Computed values

According to GGA-PBE, a neutral S self-interstitial in SnZr2HfS8 [C2/m] (24-atom supercell, referenced to the pure elements) has an E_form of 0.53 eV. According to r²SCAN, a neutral Cu vacancy in Cu2H [C2/m] (36-atom cell, H-rich) has an E_form of 0.55 eV. According to GGA-PBE, a neutral Se vacancy (next to 3 W) in WSnS2Se2 [P3m1] (24-atom cell, from the pure elements) (remark: doubtful: it includes the strain energy of another functional's geometry) has an E_form of 3.49 eV. At the r²SCAN level, a neutral vacancy on the Si sublattice (next to 1 Mo, 3 Nb, 9 Si and 1 Ti) in MoNb2TiSi8 [C222] (24-atom supercell, referenced to the pure elements) shows an E_form of 1.71 eV. At the r²SCAN level, a neutral N vacancy (site 2 of 3) in Hf3Zr2N5 [Immm] (30-atom cell, from the pure elements) (remark: doubtful: it includes the strain energy of another functional's geometry) shows an E_form of 3.64 eV. According to LDA, a neutral vacancy on the Co sublattice in Heusler GaMnCo2 (32-atom supercell, referenced to the pure elements) (remark: doubtful: it includes the strain energy of another functional's geometry) has an E_form of 1.45 eV. According to r²SCAN, a neutral Nb vacancy in ZrNbC2 [R-3m] (28-atom cell, from the pure elements) has an E_form of 6.57 eV. At the r²SCAN level, a neutral Ge vacancy in a sheet of GeSb2Te4 (28-atom cell, from the pure elements) shows an E_form of 1.21 eV.